{"formula": "low-cristobalite SiO2(101) with 4.9 Si–CH3 per square nanometre", "case": "etch step (*O)3Si(CH3) + HF(g) + HF(g) → (*O)2SiF(CH3) + *OH + HF(g) (HF breaking the Si-O back bond, with a second HF as the proton's relay), 1.63 nm² cell", "xc": "RPBE//r²SCAN+rVV10", "remark": "r2SCAN+rVV10 missed its lab check on barriers; a better way to the gas may need less; a higher saddle may lie on the way; the saddle covers only a later part of the step", "overall barrier (largest rise from any state to a later one, desorption included) [eV]": 1.67}
{"formula": "HfF4(100)", "case": "ligand transfer F* + SiCl2(CH3)2 → Cl* + SiFCl(CH3)2, which hands Cl to a top Hf atom (originally bonded to 6 F), 1.52 nm² cell", "xc": "r²SCAN+rVV10", "remark": "this method missed its lab check on barriers; a more strongly bound state lies off this path", "overall barrier (largest rise from any state to a later one, desorption included) [eV]": 1.01}
{"formula": "five-coordinate site of α-AlF3(01-12)", "case": "ligand transfer F* + SiCl4 → Cl* + SiFCl3, which hands Cl to a top Al atom (originally bonded to 5 F; already with 1 Cl in place of as many F), 1.92 nm² cell", "xc": "ωB97M-V//r²SCAN+rVV10", "remark": "r2SCAN+rVV10 missed its lab check on barriers; a more strongly bound state lies off this path; other bonds change too; the barrier may be largely the molecule's release from another site; the ligand ends on another atom", "overall barrier (largest rise from any state to a later one, desorption included) [eV]": 0.47}
{"formula": "O penetration into Rh(111)", "case": "the most weakly bound atom of an adsorbed layer of 14.2 O atoms/nm² (8 per cell), with the others left on the surface, from its most stable site on the surface to that up to 2.15 Å deep", "xc": "RPBE on rescaled rev-vdW-DF2 geometries", "remark": "not checked against measurements; the saddle leads to a state with a displaced host atom", "overall barrier (without zero-point energy) [eV]": 2.52}
{"formula": "otherwise H-saturated Ge(001)(2×1)", "case": "reaction GeCl3* + H* → GeCl2* + HCl(g) (elimination from an adsorbed fragment; the group's Cl leaves with the other site's H) at neighbouring atoms of two dimers in one row (Ge-GeCl3 and Ge-H), 2.56 nm² cell", "xc": "rev-vdW-DF2//r²SCAN+rVV10", "remark": "not checked against measurements; the path ends above the lowest product, and the step's own rise may be far lower; the path's product lies well above the lowest", "overall barrier (largest rise from any state to a later one, desorption included) [eV]": 1.91}
{"formula": "surface-fluorinated rutile-type SnO2(110) with an areal F density of 9.3 nm⁻²", "case": "ligand transfer F* + AlCl2(CH3) → Cl* + AlFCl(CH3), which hands Cl to a top Sn atom (originally bonded to 5 O and 1 F), 1.29 nm² cell", "xc": "RPBE//r²SCAN+rVV10", "remark": "r2SCAN+rVV10 missed its lab check on barriers; a lower path may exist; sensitive to the slab's thickness; the product has a lower form", "overall barrier (largest rise from any state to a later one, desorption included) [eV]": 1.72}